Hf2PbO5 [#65] by r2SCAN meta-GGA => modulus of elasticity in shear 74 GPa, modulus of elasticity in tension 195 GPa
BeB2C2 [Pmmn] by r2SCAN+rVV10 => modulus of elasticity in shear 164 GPa, modulus of elasticity in tension 389 GPa
Sn7Ni2Gd2Ca [#65] by r2SCAN meta-GGA => modulus of elasticity in shear 27 GPa, modulus of elasticity in tension 72 GPa
Li4CuAl3O8 [R-3m] by r2SCAN meta-GGA => modulus of elasticity in shear 106 GPa, modulus of elasticity in tension 258 GPa
Mn3V2Ti3 [#71] by r2SCAN meta-GGA => modulus of elasticity in shear 71 GPa, modulus of elasticity in tension 173 GPa
Bi2O5S [#1] by r2SCAN+rVV10 => modulus of elasticity in shear 36 GPa, modulus of elasticity in tension 89 GPa
ZnCdS2 [#115] by r2SCAN meta-GGA => modulus of elasticity in shear 24 GPa, modulus of elasticity in tension 65 GPa
SnZrO4 [#65] by r2SCAN+rVV10 => modulus of elasticity in shear 98 GPa, modulus of elasticity in tension 254 GPa